First-principles data

Compound; Symmetry; System; Method; E_surf [J/m^2]
monoclinic TaTiSi4(100); C2/m; 20.4-Å-thick slab; r²SCAN; 1.60